DFT results

| Formula | Space group | Case | Theory | Remark | Result |
|---|---|---|---|---|---|
| NiSi (nickel silicide) | Pnma, orthorhombic | antimony atoms randomly occupying silicon lattice sites, 12.0 defects per 100 lattice sites, i.e. 24% of the Si sublattice | PBEsol | a cell changed shape, which a film might not allow | density of states at the Fermi level 0.38 states/(eV atom) |
| C-type Sc2O3 | - | Pt(i) defect | HSE06 | a further charge may be stable; a lower state may be missing; this method missed its lab check | highest stable charge 4 e |
| glassy In2O3 | - | reaction In-O + HBr → In-Br + H-O of one molecule with one In-O bond, one site picked for a low TS, d(In–O) = 2.24 Å, CN(attacked In) = 5 O, CN(leaving O) = 4 In, ∠In–O–In = 97°, 101°, 135° to the bond | PBE0-D3(BJ) on r2SCAN+rVV10 geometries | the same calculation in r2SCAN+rVV10 missed its lab check on reaction energies; a learned potential made the glass; other bonds change too; the search is unsure in glasses with a metal; the molecule falls apart with no barrier | reaction energy (from the free gas and the empty glass, negative if favourable) 0.30 eV |
| dissociation of adsorbed Ir(CH2CHCH2)3 into adsorbed Ir(CH2CHCH2)2(CH2CHCH) and H on NH-precovered Ir(111) (5.6 NH per nm²) | - | cell cross-section 1.61 nm^2 | rev-vdW-DF2 | this method missed its lab check on clean surfaces' barriers; the layer has a lower arrangement that the search missed; the search may have missed a lower arrangement of the layer; the clean surface was searched harder than the layer; it binds differently on the clean surface | energy of the transition state less that on the clean surface, both relative to the gas 1.14 eV |